Computed values

[PBE0-D3(BJ)//ωB97X-D3(BJ)] gas-phase dissociative electron attachment e⁻ + B(OMe) → B + OCH3⁻ (remark: not checked against measurements): reaction threshold energy from thermochemistry at 0 K = 4.73 eV
[B2GP-PLYP-D3(BJ)//ωB97X-D3(BJ)] gas-phase dissociative ionization e⁻ + FeCp → Fe + Cp⁺ + 2 e⁻ (remark: not checked against measurements; a ground state's spin is unsure): reaction threshold energy from thermochemistry at 0 K = 10.64 eV
[CCSD(T)//ωB97X-D3(BJ)] the gas-phase dissociative electron attachment e⁻ + WO2(OMe) → WO2 + OCH3⁻ (remark: not checked against measurements): reaction threshold energy from thermochemistry at 0 K = 3.30 eV
[CCSD(T)//ωB97X-D3(BJ)] gas-phase ion-pair formation e⁻ + GaMe(O2CH) → Ga(O2CH)⁺ + CH3⁻ + e⁻ (remark: not checked against measurements): reaction threshold energy from thermochemistry at 0 K = 10.33 eV
[r2SCAN-D4//ωB97X-D3(BJ)] gas-phase ion-pair formation e⁻ + GaH2(NMe2) → GaH2⁺ + NMe2⁻ + e⁻ (remark: not checked against measurements): reaction threshold energy from thermochemistry at 0 K = 9.98 eV
[PBE0-D3(BJ)//ωB97X-D3(BJ)] gas-phase ion-pair formation e⁻ + HfCl2(NEtMe) → HfCl2⁻ + NEtMe⁺ (rearranged) + e⁻ (remark: not checked against measurements): reaction threshold energy from thermochemistry at 0 K = 8.07 eV
[PBE0-D3(BJ)//ωB97X-D3(BJ)] gas-phase dissociative ionization e⁻ + MoO2(NMe2)2 → MoO2(NMe2) + NMe2⁺ + 2 e⁻ (remark: not checked against measurements; a ground state's spin is unsure; the ion is taken intact, though it has a lower isomer): reaction threshold energy from thermochemistry at 0 K = 11.97 eV
[PBE0-D3(BJ)//ωB97X-D3(BJ)] gas-phase dissociative ionization e⁻ + CuCp2 → CuCp + Cp⁺ + 2 e⁻ (remark: not checked against measurements): reaction threshold energy from thermochemistry at 0 K = 10.33 eV
[ωB97M-V//ωB97X-D3(BJ)] gas-phase ion-pair formation e⁻ + MgMe2 → MgMe⁺ + CH3⁻ + e⁻ (remark: not checked against measurements): reaction threshold energy from thermochemistry at 0 K = 9.28 eV
[PBE0-D3(BJ)//ωB97X-D3(BJ)] Co(OH)⁺ formation from gas-phase CoO(OH) (e⁻ + CoO(OH) → Co(OH)⁺ + O + 2e⁻) (remark: not checked against measurements): reaction threshold energy from thermochemistry at 0 K = 12.31 eV
[B2GP-PLYP-D3(BJ)//ωB97X-D3(BJ)] negative-ion formation pathway Y(SH) + e⁻ → SH⁻ + Y in the gas phase (remark: not checked against measurements; an atom's spin-orbit lowering may be too small): reaction threshold energy from thermochemistry at 0 K = 1.79 eV
[r2SCAN-D4//ωB97X-D3(BJ)] gas-phase DEA pathway of FeBr(CO)4 with FeBr(CO)3⁻ as the ionic fragment and CO as the neutral fragment (remark: not checked against measurements; the double hybrid and the other functionals disagree): reaction threshold energy from thermochemistry at 0 K = -1.66 eV
[B2GP-PLYP-D3(BJ)//ωB97X-D3(BJ)] gas-phase DI process e⁻ + Os(OH)4 → 2e⁻ + Os(OH)3⁺ + OH (remark: not checked against measurements; a ground state's spin is unsure): reaction threshold energy from thermochemistry at 0 K = 10.95 eV
[B2GP-PLYP-D3(BJ)//ωB97X-D3(BJ)] dissociative (e,2e) ionization of gas-phase ZrCl3(NCO) to NCO⁺ and neutral ZrCl3 (remark: not checked against measurements): reaction threshold energy from thermochemistry at 0 K = 16.92 eV
[B2GP-PLYP-D3(BJ)//ωB97X-D3(BJ)] the gas-phase dissociative electron attachment e⁻ + Ta(SiMe3)F4 → TaF4 + SiMe3⁻ (remark: not checked against measurements): reaction threshold energy from thermochemistry at 0 K = 1.87 eV
[PBE0-D3(BJ)//ωB97X-D3(BJ)] the gas-phase dissociative electron attachment e⁻ + SiF3Br → SiF2Br⁻ + F (remark: not checked against measurements): reaction threshold energy from thermochemistry at 0 K = 3.91 eV
[r2SCAN-D4//ωB97X-D3(BJ)] the gas-phase dissociative ionization e⁻ + MgBr(OH) → Mg(OH)⁺ + Br + 2 e⁻ (remark: not checked against measurements): reaction threshold energy from thermochemistry at 0 K = 11.63 eV
[ωB97M-V//ωB97X-D3(BJ)] gas-phase dissociative electron attachment e⁻ + HfH(NMe2)2 → HfH(NMe2)⁻ + NMe2 (remark: not checked against measurements): reaction threshold energy from thermochemistry at 0 K = 3.79 eV
[PBE0-D3(BJ)//ωB97X-D3(BJ)] the gas-phase dissociative electron attachment e⁻ + AcOtBu → tBu + OAc⁻, parent molecule: tert-butyl acetate (remark: not checked against measurements): reaction threshold energy from thermochemistry at 0 K = 0.42 eV
[B2GP-PLYP-D3(BJ)//ωB97X-D3(BJ)] formation of the PH3⁺/SiH2⁻ ion pair in electron collisions with free SiH2(PH3) molecules (remark: not checked against measurements): reaction threshold energy from thermochemistry at 0 K = 9.68 eV
[ωB97M-V//ωB97X-D3(BJ)] the gas-phase ion-pair formation e⁻ + Bi(SiH3)3 → Bi(SiH3)2⁺ + SiH3⁻ + e⁻ (remark: not checked against measurements): reaction threshold energy from thermochemistry at 0 K = 8.32 eV
[r2SCAN-D4//ωB97X-D3(BJ)] gas-phase ion-pair dissociation e⁻ + RuBr2(CO)3 → RuBr(CO)3⁺ + Br⁻ + e⁻ (remark: not checked against measurements): reaction threshold energy from thermochemistry at 0 K = 7.26 eV
[PBE0-D3(BJ)//ωB97X-D3(BJ)] gas-phase dissociative ionization e⁻ + ZrMe3 → ZrMe2 + CH3⁺ + 2 e⁻ (remark: not checked against measurements; a ground state's spin is unsure): reaction threshold energy from thermochemistry at 0 K = 13.09 eV
[PBE0-D3(BJ)//ωB97X-D3(BJ)] the gas-phase ion-pair formation e⁻ + Zr(NH2)(NMe2)2 → Zr(NH2)(NMe2)⁺ + NMe2⁻ + e⁻ (remark: not checked against measurements): reaction threshold energy from thermochemistry at 0 K = 9.12 eV
[r2SCAN-D4//ωB97X-D3(BJ)] the gas-phase dissociative ionization e⁻ + allyl → CH2CHCH + H⁺ + 2 e⁻, parent molecule: allyl radical (remark: not checked against measurements): reaction threshold energy from thermochemistry at 0 K = 18.09 eV
[ωB97M-V//ωB97X-D3(BJ)] gas-phase dissociative electron attachment e⁻ + Mo(MeCp)(CO)(NO) → Mo(MeCp)(CO) + NO⁻ (remark: not checked against measurements; a ground state's spin is unsure): reaction threshold energy from thermochemistry at 0 K = 2.91 eV
[B2GP-PLYP-D3(BJ)//ωB97X-D3(BJ)] gas-phase dissociative ionization e⁻ + IrCp(C2Me2)(CO) → Ir(C2Me2)(CO) + Cp⁺ + 2 e⁻, C2Me2: 2-butyne (remark: not checked against measurements): reaction threshold energy from thermochemistry at 0 K = 12.24 eV
[CCSD(T)//ωB97X-D3(BJ)] dissociative attachment process e + RhClBr → Br⁻ + RhCl in the gas phase (remark: not checked against measurements): reaction threshold energy from thermochemistry at 0 K = -0.62 eV
[ωB97M-V//ωB97X-D3(BJ)] gas-phase dissociative ionization e⁻ + GaMeBr2 → GaMeBr⁺ + Br + 2 e⁻ (remark: not checked against measurements): reaction threshold energy from thermochemistry at 0 K = 10.55 eV
[ωB97M-V//ωB97X-D3(BJ)] gas-phase dissociative ionization e⁻ + IrMe3 → IrMe2 + CH3⁺ + 2 e⁻ (remark: not checked against measurements): reaction threshold energy from thermochemistry at 0 K = 12.33 eV
[CCSD(T)//ωB97X-D3(BJ)] the gas-phase dissociative ionization e⁻ + Co(OMe)2 → Co(OMe) + OCH3⁺ (rearranged) + 2 e⁻ (remark: not checked against measurements; a ground state's spin is unsure): reaction threshold energy from thermochemistry at 0 K = 11.29 eV
[r2SCAN-D4//ωB97X-D3(BJ)] gas-phase ion-pair formation e⁻ + SiH2Me → SiHMe⁺ + H⁻ + e⁻ (remark: not checked against measurements): reaction threshold energy from thermochemistry at 0 K = 10.53 eV